tetragonal Ir1 Si1 Sr1 (#129), Hᵢ[0], 24-atom simulation cell by r2SCAN -> average DOS within approximately ±0.4 eV of the Fermi level 0.408 states/eV per atom
monoclinic N3 Sr2 Ta1 (#15), (001) surface, slab thickness = 6.2 Å by HSE06 -> electron affinity (EA) 1.98 eV